Calculated properties

## cubic cobalt monosilicide in No. 198, one B atom captured by the Si monovacancy, B coordination: 7 Co + 6 Si, vacancy E<sub>f</sub> included, B ref.: B<sub>2</sub>H<sub>6</sub> with H<sub>2</sub> evolved, Si ref.: pure element
PBEsol on rescaled r2SCAN geometries results
remark: not checked against measurements
heat of solution without zero-point correction: 1.79 eV
solution energy including r2SCAN zero-point energy: 1.41 eV

## CoSi2 in Fm-3m, Pd on Si's site
DFT-r2SCAN results
remark: not checked against measurements
heat of solution of palladium (references: bulk Pd and bulk Si): 1.35 eV

## hexagonal tantalum nitride in No. 189, tin-for-nitrogen substitution
RPBE on r2SCAN geometries results
remark: not checked against measurements; may not be converged with the cell's size
solution energy of Sn relative to bulk Sn and N<sub>2</sub>: 10.56 eV

## tetragonal molybdenum disilicide in No. 139, palladium-for-molybdenum substitution
DFT-r2SCAN results
remark: not checked against measurements; may not be converged with the cell's size
heat of solution of palladium (references: bulk Pd and bulk Mo): 2.37 eV

## hexagonal vanadium disilicide in No. 180, one Br atom captured by the Si monovacancy, 5 V and 9 Si around the Br atom, energy to form the vacancy counted, Br<sub>2</sub> gas as the Br source, removed Si placed in a pure Si reservoir
PBEsol on rescaled r2SCAN geometries results
remark: not checked against measurements
heat of solution without zero-point correction: 3.13 eV
solution energy including r2SCAN zero-point energy: 3.15 eV

## tetragonal Ta<sub>4</sub>N<sub>5</sub> in No. 87, magnesium interstitial defect
RPBE on r2SCAN geometries results
remark: not checked against measurements
solution energy of Mg relative to bulk Mg: 0.03 eV

## hexagonal titanium silicon carbide in No. 194, platinum interstitial defect
PBEsol on r2SCAN geometries results
remark: not checked against measurements
solution energy of Pt relative to bulk Pt: 0.14 eV

## hexagonal niobium diboride in No. 191, lithium-for-niobium substitution
RPBE on r2SCAN geometries results
remark: not checked against measurements
heat of solution of lithium (references: bulk Li and bulk Nb): 0.24 eV